First-principles data

formula	functional	remark	result
glassy tantalum bismuth lanthanum titanium oxide (Bi/(Ta+Bi+La+Ti) = 0.28, La/(Ta+Bi+La+Ti) = 0.11, Ti/(Ta+Bi+La+Ti) = 0.11)	r2SCAN+rVV10	a learned potential made the glass	density 7.551 g/cm³; Young's modulus 76.2 GPa; mean coordination of the cations 5.81; mean bond length 2.132 Å; formation energy -2.78 eV/atom
melt-quenched amorphous CoZr (atomic ratio Co:Zr = 90:10)	r²SCAN	a learned potential made the glass	density 8.598 g/cm³; mean coordination 12.5; mean bond length 2.578 Å; formation energy 0.0192 eV/atom
glassy SiAlON (26.4 at.% Si, 10.8 at.% Al, 50.2 at.% O and 12.6 at.% N)	r2SCAN+rVV10	a learned potential made the glass	density 2.570 g/cm³; Young's modulus 106 GPa; mean coordination of the cations 4.03; mean bond length 1.693 Å; formation energy -2.56 eV/atom
glassy WTiB (atomic ratio W:Ti:B = 50:10:40)	r²SCAN	a learned potential made the glass	density 13.79 g/cm³; mean coordination 11.3; mean bond length 2.581 Å; formation energy -0.0709 eV/atom
glassy Ge–Se–S (30 at.% Ge, 22 at.% Se and 48 at.% S)	r2SCAN+rVV10	a learned potential made the glass	density 3.119 g/cm³; Young's modulus 15.6 GPa; mean coordination 2.60; mean bond length 2.271 Å; formation energy -0.232 eV/atom
melt-quenched amorphous Co–B (87 at.% Co and 13 at.% B)	r²SCAN	a learned potential made the glass	density 8.586 g/cm³; mean coordination 12.4; mean bond length 2.438 Å; formation energy 0.0663 eV/atom
melt-quenched amorphous W–Ir–Zr (61 at.% W, 34 at.% Ir and 5 at.% Zr)	r²SCAN	a learned potential made the glass	density 18.74 g/cm³; mean coordination 12.4; mean bond length 2.843 Å; formation energy 0.0634 eV/atom
melt-quenched amorphous Fe–Nb–Cu–B (63 at.% Fe, 14 at.% Nb, 8 at.% Cu and 15 at.% B)	r²SCAN	a learned potential made the glass	density 7.735 g/cm³; mean coordination 12.2; mean bond length 2.551 Å; formation energy 0.0749 eV/atom
glassy SiYLaON (28.5 at.% Si, 7 at.% Y, 5.8 at.% La, 23.5 at.% O and 35.2 at.% N)	r2SCAN+rVV10	a learned potential made the glass	density 3.999 g/cm³; Young's modulus 137 GPa; mean coordination of the cations 4.87; mean bond length 2.052 Å; formation energy -2.08 eV/atom
amorphous Si87P13 oxide	r2SCAN+rVV10	a learned potential made the glass	density 2.222 g/cm³; Young's modulus 61.3 GPa; mean coordination of the cations 4.03; mean bond length 1.612 Å; formation energy -2.86 eV/atom
glassy Ti-Si-O (cation ratio Ti:Si = 89:11)	r2SCAN+rVV10	a learned potential made the glass	density 3.675 g/cm³; Young's modulus 106 GPa; mean coordination of the cations 5.40; mean bond length 1.909 Å; formation energy -3.24 eV/atom
glassy Ge–Sb–S (28 at.% Ge, 22 at.% Sb and 50 at.% S)	r2SCAN+rVV10	a learned potential made the glass	density 3.993 g/cm³; Young's modulus 28.1 GPa; mean coordination 2.80; mean bond length 2.433 Å; formation energy -0.161 eV/atom
amorphous Ge34Si19Ga7S40	a learned potential	-	density 3.132 g/cm³; number density 39.51 atoms/nm³; mean coordination 3.214
glassy Ge–Sb–Se (20 at.% Ge, 12 at.% Sb and 68 at.% Se)	r2SCAN+rVV10	a learned potential made the glass	density 4.457 g/cm³; Young's modulus 15.7 GPa; mean coordination 2.55; mean bond length 2.450 Å; formation energy -0.177 eV/atom
glassy Si-Zr-O (cation ratio Si:Zr = 76:24)	r2SCAN+rVV10	a learned potential made the glass	density 2.845 g/cm³; Young's modulus 65.2 GPa; mean coordination of the cations 4.34; mean bond length 1.750 Å; formation energy -3.09 eV/atom
glassy zinc indium silicon gallium oxide (In/(Zn+In+Si+Ga) = 0.3, Si/(Zn+In+Si+Ga) = 0.1, Ga/(Zn+In+Si+Ga) = 0.06)	r2SCAN+rVV10	a learned potential made the glass	density 5.608 g/cm³; Young's modulus 95.9 GPa; mean coordination of the cations 4.62; mean bond length 2.013 Å; formation energy -1.83 eV/atom
glassy Si–As–S (20 at.% Si, 27 at.% As and 53 at.% S)	a learned potential	-	density 2.373 g/cm³; number density 33.36 atoms/nm³; mean coordination 2.681
glassy Ge–Te–Se (19 at.% Ge, 36 at.% Te and 45 at.% Se)	r2SCAN+rVV10	a learned potential made the glass	density 4.822 g/cm³; Young's modulus 16.0 GPa; mean coordination 2.43; mean bond length 2.513 Å; formation energy -0.0576 eV/atom
glassy Ga–Sb–Te (12 at.% Ga, 7 at.% Sb and 81 at.% Te)	r2SCAN+rVV10	a learned potential made the glass	density 5.650 g/cm³; Young's modulus 21.7 GPa; mean coordination 2.62; mean bond length 2.787 Å; formation energy -0.0281 eV/atom
glassy SiBAlYON (27.9 at.% Si, 5.1 at.% B, 3.1 at.% Al, 3.1 at.% Y, 36.4 at.% O and 24.3 at.% N)	r2SCAN+rVV10	a learned potential made the glass	density 2.832 g/cm³; Young's modulus 123 GPa; mean coordination of the cations 4.06; mean bond length 1.753 Å; formation energy -2.16 eV/atom
melt-quenched amorphous Ni–W–B (50 at.% Ni, 15 at.% W and 35 at.% B)	r²SCAN	a learned potential made the glass	density 10.35 g/cm³; mean coordination 11.3; mean bond length 2.371 Å; formation energy -0.0853 eV/atom
glassy SiYLaZrON (19.4 at.% Si, 9.5 at.% Y, 6.9 at.% La, 2.3 at.% Zr, 49.5 at.% O and 12.4 at.% N)	r2SCAN+rVV10	a learned potential made the glass	density 4.301 g/cm³; Young's modulus 97.4 GPa; mean coordination of the cations 5.26; mean bond length 2.109 Å; formation energy -2.99 eV/atom
glassy Ga–Ge–Se (13 at.% Ga, 19 at.% Ge and 68 at.% Se)	a learned potential	-	density 4.224 g/cm³; number density 33.22 atoms/nm³; mean coordination 2.723
glassy silicon potassium phosphorus oxide (K/(Si+K+P) = 0.3, P/(Si+K+P) = 0.14)	r2SCAN+rVV10	a learned potential made the glass	density 2.338 g/cm³; Young's modulus 41.0 GPa; mean coordination of the cations 4.98; mean bond length 2.154 Å; formation energy -2.77 eV/atom